Simulation summary

[r2SCAN meta-GGA] SnHgRb₂Te₄ (I-42m): calculated band-gap energy = 0.90 eV
[HSE06 hybrid DFT] KClO₂ (Cmcm): calculated band-gap energy = 3.97 eV
[HSE06 with spin-orbit coupling] Pd₃SrP₂ (C2/m): calculated band-gap energy = 0.00 eV
[HSE06 hybrid DFT] KSrP3O9 (P-1): calculated band-gap energy = 7.48 eV
[HSE06 hybrid DFT] Re₂Ca₅N₆ (C2/c): calculated band-gap energy = 1.02 eV
[HSE06 hybrid DFT] Sc₃AsTe₃ (I4₁32): calculated band-gap energy = 0.00 eV
[HSE06 hybrid DFT] gamma-eucryptite (AlLiSiO₄): calculated band-gap energy = 7.04 eV
[r2SCAN meta-GGA] Sc₃CS₂ (Immm): calculated band-gap energy = 0.00 eV
[r2SCAN meta-GGA] W3Mo (Fm-3m): calculated band-gap energy = 0.00 eV
[r2SCAN meta-GGA] Na2CaO2 (P-3m1): calculated band-gap energy = 3.47 eV
[r2SCAN+rVV10] In2Te (P4/nmm): calculated band-gap energy = 0.00 eV
[r2SCAN+U+rVV10] TiGeO₃ (R-3): calculated band-gap energy = 1.27 eV
[an optimally tuned hybrid with spin-orbit coupling] Ga₂Cu₂TeS₃ (C2): calculated band-gap energy = 1.95 eV
[r2SCAN+rVV10] Zn₈Se₇S (F-43m): calculated band-gap energy = 1.92 eV
[an optimally tuned hybrid with spin-orbit coupling] BeCaAsF (P4/nmm): calculated band-gap energy = 2.09 eV
[DFT (PBEsol)] A15 V3Pd (Pm-3n): calculated band-gap energy = 0.00 eV [expt.: band gap 0 eV (A15, a metal, no gap)]